Simulation summary

| Formula | Space group | Method | Result |
|---|---|---|---|
| BaSr5Au6 | Cmmm, no. 65 | DFT-r2SCAN | reflectance (450 nm) 18 %; reflectance (550 nm) 45 %; reflectance (633 nm) 53 %; reflectance (650 nm) 55 % |
| Fe(SO4)2 | C2/m, no. 12 | r2SCAN+U+rVV10 | Neel temperature 18 K; mean field temperature 51 K; Curie Weiss temperature -50 K; magnon bandwidth 6.6 meV; fastest magnon speed 4.4 km/s; slowest magnon speed 0.89 km/s |
| Sr2PdBi2 | C2/m, no. 12 | r2SCAN+rVV10 | volume 30.3 Å³ per atom |
| LiVTeO6 | P-31c, no. 163 | r2SCAN shifted to the HSE06 gap | refractive index at 589 nm (across c) 2.46; refractive index at 589 nm (along c) 2.20 |
| Li2CuAsO4 | Pmn2_1, no. 31 | DFT-r2SCAN | volume 10.9 Å³ per atom |
| Gd2FeSbO7 | Imma, no. 74 | r2SCAN+U | distance to the next valence band of its spin 0.49 eV |
| BaSrCaZn | P4mm, no. 99 | DFT-r2SCAN | volume 40.6 Å³ per atom |
| KEuO2 | P6_3/mmc, no. 194 | r2SCAN shifted to the HSE06 gap | refractive index at 589 nm (across c) 1.91; refractive index at 589 nm (along c) 1.75 |
| Ba2InGa3Ge4 | P-4m2, no. 115 | DFT-r2SCAN | permittivity at 633 nm (ε1) 5.5; permittivity at 633 nm (ε2) 23 |
| CoGa | C2/m, no. 12 | DFT-r2SCAN | states at the Fermi level per eV per atom of its element (Co 3d) 0.57; states at the Fermi level per eV per atom of its element (Ga 4s) 0.023; states at the Fermi level per eV per atom of its element (Ga 4p) 0.12 |
| Sc2NH2 | P-3m1 | DFT-r2SCAN | interband ε2 (0.5 eV) 0.00; interband ε2 (0.75 eV) 0.00; interband ε2 (1 eV) 0.18; interband ε2 (1.25 eV) 2.9; interband ε2 (1.5 eV) 7.0; interband ε2 (2 eV) 6.6 |
| Ni7Pd | P-6m2, no. 187 | DFT-HSE06 | calculated band gap 0.00 eV |
| Ba6In2O | Fm-3m, no. 225 | DFT-r2SCAN | log moment slope with log volume 0.86; hydrostatic bulk modulus 21.3 GPa |
| C16H16Cl4N2O6U | P-1 | r2SCAN+rVV10 | elastic constant (C45) -3.2 GPa; elastic constant (C46) -1.4 GPa; elastic constant (C56) -1.5 GPa |
| SrCa2Al6 | P6/mmm | DFT-r2SCAN | permittivity at 633 nm (ε1) -4.5; permittivity at 633 nm (ε2) 20 |
| Ti2Ta2Rh | I4/mmm, no. 139 | DFT-r2SCAN | colour CIELAB (L*) 81; colour CIELAB (a*) -2; colour CIELAB (b*) 8; colour CIELAB (C*) 8 |